First-principles data

When In2GaAl3N6 (#157) (-2.4% uniaxial strain along [0001]) is calculated with DFT-PBE, the mean strain normal to the load axis is 0.584 %. When CuGeSb2Te5 (#156) (-0.5% uniaxial strain along [1-100]) is calculated with rev-vdW-DF2, the mean strain normal to the load axis is 0.241 %. When CoAg (#187) (-3% uniaxial strain along [11-20]) is calculated with DFT-PBE, the mean strain normal to the load axis is 0.943 %. We ran DFT-PBEsol on iron diboride (#191) (-2.4% uniaxial strain along [0001]) and found that its mean strain normal to the load axis is 0.733 %. When PdNiSi (#156) (+1% uniaxial strain along [1-100]) is calculated with DFT-PBEsol, the mean strain normal to the load axis is -0.585 %. We ran PBE+D3(BJ) on InGaSSe (#187) (-2% uniaxial strain along [1-100]) and found that its mean strain normal to the load axis is 0.528 %. When Sr3HfZr2O9 (#123) (+2% uniaxial strain along [001]) is calculated with DFT (r2SCAN), the mean strain normal to the load axis is -0.356 %. We ran rev-vdW-DF2 on GeSnBr2I2 (R3m) (+2.4% uniaxial strain along [1-100]) and found that its mean strain normal to the load axis is -0.698 %. When ScMn6Ge6 (#191) (+1% uniaxial strain along [1-100]) is calculated with DFT-PBE, the mean strain normal to the load axis is -0.203 %. When Ti2GaAl (#123) (+3% uniaxial strain along [110]) is calculated with DFT-PBE, the mean strain normal to the load axis is -0.869 %. We ran DFT (r2SCAN) on GeScBiTe4 (#119) (+3% uniaxial strain along [001]) and found that its mean strain normal to the load axis is -0.228 %. We ran DFT-PBEsol on Pt4AlTlP3I3 (P3m1) (-4.5% uniaxial strain along [0001]) and found that its mean strain normal to the load axis is 1.343 %. When ScInGa2O6 (#146) (-2% uniaxial strain along [1-100]) is calculated with DFT-PBEsol, the mean strain normal to the load axis is 0.712 %. We ran DFT (r2SCAN) on TiTaWCo9 (#156) (+2.4% uniaxial strain along [0001]) and found that its mean strain normal to the load axis is -0.458 %. When FeCoNi (#156) (+1.5% uniaxial strain along [0001]) is calculated with DFT-PBEsol, the mean strain normal to the load axis is -0.326 %. We ran DFT (r2SCAN) on Mg4GeSiO8 (#156) (-1.6% uniaxial strain along [0001]) and found that its mean strain normal to the load axis is 0.417 %. We ran DFT-PBE on In4SiGe3O14 (#166) (-3% uniaxial strain along [1-100]) and found that its mean strain normal to the load axis is 1.048 %. We ran DFT-PBEsol on Si3Ge2Sn (#156) (+2.25% uniaxial strain along [1-100]) and found that its mean strain normal to the load axis is -0.490 %. When sodium lanthanum titanate (#123) (+2.4% uniaxial strain along [010]) is calculated with DFT-PBEsol, the mean strain normal to the load axis is -0.566 %. We ran DFT-PBEsol on In4AlGaAs4Sb2 (#156) (-1.6% uniaxial strain along [1-100]) and found that its mean strain normal to the load axis is 0.473 %. When Pb3Sn2Se2Te3 (I4mm) (-1.5% uniaxial strain along [110]) is calculated with DFT-PBE, the mean strain normal to the load axis is 0.184 %. We ran DFT-PBE on EuGa3Al (I4mm) (+1.6% uniaxial strain along [001]) and found that its mean strain normal to the load axis is -0.493 %. When breithauptite (NiSb) (P63/mmc) (-1% uniaxial strain along [0001]) is calculated with DFT (r2SCAN), the mean strain normal to the load axis is 0.287 %. We ran DFT-PBEsol on Tc2Al (#139) (-1.5% uniaxial strain along [001]) and found that its mean strain normal to the load axis is 0.551 %.